Calculated properties

compound & case & theory & result \\
\hline
wurtzite AlN & Cl_N defect, charge-neutral defect, Cl displaced from the lattice site after relaxation & DFT-PBEsol & distance from Cl to Al (the nearest Al among the neighbors of Cl and of its starting site) 2.15 Å; stretching force constant between Cl and Al (the nearest Al among the neighbors of Cl and of its starting site) 9.4 eV/Å²; distance from Cl to Al (the 2nd to 4th nearest Al among the neighbors of Cl and of its starting site) 2.36 Å; stretching force constant between Cl and Al (the 2nd to 4th nearest Al among the neighbors of Cl and of its starting site) 3.6 eV/Å² \\
sapphire (Al2O3) & Cl_O defect, defect charge of +1 & DFT-PBEsol & distance from Cl to Al (the 2 nearest Al) 2.13 Å; stretching force constant between Cl and Al (the 2 nearest Al) 10.6 eV/Å²; distance from Cl to Al (the 3rd to 4th nearest Al) 2.26 Å; stretching force constant between Cl and Al (the 3rd to 4th nearest Al) 5.6 eV/Å² \\